Calculated properties

At the RPBE ΔSCF on r2SCAN+rVV10 geometries level, a C atom (in CH2O; bonded to 2 H and O, and to 2 Ta of the surface) of the adsorbed product of the step OMe* → H2C=O* + H* (earlier: OMe is adsorbed alone) on bare Ta(110) (coverage 0.81 per nm²) (remark: the product may have lower forms) shows a core-level C 1s binding energy (from the Fermi level, calibrated to one measured line) of 285.27 eV.

At the HSE06 hybrid DFT level, a near-interface Ga dangling bond (3 × N back bonds) with SH added, SiO₂ on polar Al₀.₂₅Ga₀.₇₅N faces (0.6 Å into the Al0.25Ga0.75N from interface 1, the metal face, (0001), of Al0.25Ga0.75N against SiO2) (remark: one site in one model; the passivant also bonds to other atoms; its depth differs with its charge) shows a net spin moment (charge state 0) of 0.00 μB.

According to HSE06 hybrid DFT, near-interface O interstitial in the o-HfO₂(100)/a-SiO₂ stack (0.1 Å into the orthorhombic HfO2 from interface 1, bonded to 1 Hf + 1 O at charge +1, bonded to 1 Hf + 1 Si at charge -2) (remark: one site in one model; a metastable level; this method missed its lab check) has a transition level above valence band of amorphous SiO2 (-1/-2) of 2.09 eV and a transition level below conduction band of amorphous SiO2 (-1/-2) of 5.38 eV.

At the collision-limit rate theory on PW6B95-D3(BJ)//ωB97X-D3(BJ) level, the bimolecular gas-phase exchange HfF₄ + In(CH₃)₃ → Hf(CH₃)F₃ + In(CH₃)₂F (remark: not checked against measurements; no saddle was found, and the real rate may be far lower) shows a log10 of an upper bound on the rate constant in cm³ molecule⁻¹ s⁻¹ (100 °C, high-pressure limit) of -21.7, a log10 of an upper bound on the rate constant in cm³ molecule⁻¹ s⁻¹ (200 °C, high-pressure limit) of -18.9, a log10 of an upper bound on the rate constant in cm³ molecule⁻¹ s⁻¹ (300 °C, high-pressure limit) of -17.2 and a log10 of an upper bound on the rate constant in cm³ molecule⁻¹ s⁻¹ (400 °C, high-pressure limit) of -15.9.